{"compound": "Lu3ScC3", "space_group": "Cc, #9", "method": "r2SCAN+SOC", "remark": "doubtful: it includes the strain energy of another functional's geometry", "enthalpy of mixing ΔH_mix from the I-43d end members Sc4C3 and Lu4C3 [meV/atom]": 7.303}